DFT results

Q: What does PBEsol ΔSCF on r2SCAN geometries give for F on Te's site in zinc-blende CdTe (F-43m) (charge +1, atom: Cd with 3 Te at 2.76 Å, 4.1 Å from the defect) (remark: such values missed their lab check, which had only other elements)?
A: The Cd 3d core-level shift relative to the perfect crystal is 0.65 eV.